Calculated properties

InAlP2 (space group P-4m2), Na on Al's site, in the growth that favours it most, with chemical potentials relative to the elements of -0.73 eV for Na and -1.21 eV for Al / r²SCAN with HSE06 band edges (remark: not checked against measurements) / defect formation energy of the -2 charge state for EF at the valence band edge: 4.21 eV / formation energy for EF in the middle of the band gap: 1.95 eV